{"compound": "AlHCl2 adsorbed on Rh(111)", "method": "RPBE//rev-vdW-DF2", "remark": "the same calculation in rev-vdW-DF2 missed its lab check", "adsorption energy (negative if bound) [eV]": -1.94, "formation energy (against Al(s), HCl(g) and H2(g)) [eV]": -3.56}
{"compound": "amorphous SiO2 with 4.1 OH per nm²", "system": "reaction Mo(cht)(CO)3 → Mo(cht)(CO)2* + CO (Mo(cht)(CO)3 = tricarbonyl(cycloheptatriene)molybdenum) at a full inhibitor layer of butylphosphonic acid (bound by BuPO3H2 + OH* → PC4H10O3* + H2O; 3.4 per nm²), less one molecule per cell,, 1.45 nm² cell", "method": "optB88-vdW//r2SCAN+rVV10", "remark": "not checked against measurements; a spectator ligand has slipped on or left its metal; one patch of a glass that a learned potential made; the slab has a lower form", "reaction energy (from the separated reactants to the adsorbed products) [eV]": 0.99, "reaction energy (from the separated reactants to the separated products) [eV]": 1.21}